Compound, Symmetry, Theory, Formation energy per atom [eV per atom]
CuBa4, "I4/m, tetragonal", DFT (r2SCAN), 0.04
RbSrMoF6, Imma, r²SCAN+U, -3.32